Computed values

We ran PET-OMat-S (machine-learned potential) on In4AlN5 [C2/m] and found that its enthalpy of formation is 0.04 eV atom⁻¹.